First-principles data

Task: estimate the DFT (r2SCAN) result for La2Cu3Ga4Al [P-4m2].
Answer: volume 18.7 Å³ per atom

Task: estimate the DFT (r2SCAN) result for Sc$_3$MgIr$_2$ [P4/mmm].
Answer: colour CIELAB (L*) 75, colour CIELAB (a*) 2, colour CIELAB (b*) 6 and colour CIELAB (C*) 6